Computed values

Task: estimate the RPBE result for zinc telluride (ZnTe) (space group P6₃mc, #186) (remark: doubtful: it includes the strain energy of another functional's geometry).
Answer: heat of formation -0.47 eV per atom
In experiments on ZnTe (zincblende (B3), F-43m), the formation enthalpy is -120 kJ/mol (298 K).

Task: estimate the PBE result for Cu2InGaS4 (space group I-4) (-1.5% biaxial strain in the (001) plane, other dimensions held).
Answer: average nearest-neighbour interatomic distance 2.321 Å, shortest bond length from Cu to its first coordination sphere 2.293 Å and largest Cu–ligand distance in the first coordination shell 2.306 Å

Q: What does PBEsol give for Pt₂NCl (space group P-4m2, #115) (+1.6% equibiaxial strain in (001), other strain components zero)?
A: The calculated electronic band gap is 0.00 eV.

Q: What does CHGNet 0.3.0 (machine-learned potential) give for Li₂PbSi (space group P6₃/mmc, #194) (under 1 GPa pressure)?
A: The volume per atom is 20.7 A^3/atom.

Q: What does PBEsol give for rutile TiO2 (space group P42/mnm) (at 12 GPa)?
A: The hole conductivity effective mass (directional harmonic mean) is 2.267 m₀.
In experiments on TiO2 (anatase, I41/amd) at ambient pressure, the hole mass is 0.8 m_e (298 K).

Q: What does GLLB-SC give for RbPb2Cl5 (space group I4/mcm) (at 3 GPa)?
A: The calculated electronic band gap is 5.77 eV.
Measurements on RbPb2Cl5 (monoclinic, P21/c) at ambient pressure find a band gap of 4.83 eV.

Task: estimate the PBE result for Cs₂SnBrClI₄ (space group I4mm, #107).
Answer: calculated minimum direct energy gap 0.436 eV

Task: estimate the PBEsol result for In₂AsSb (space group C222, #21).
Answer: mean density of states in a window of roughly ±0.2 eV centred on EF 0.397 states/eV per atom and ⟨vF⟩ 10.05 10⁵ m/s